r²SCAN run on Ni2Pd6CuAu3Al6 (space group Cm) finished: mean atomic volume = 14.2 Å^3/atom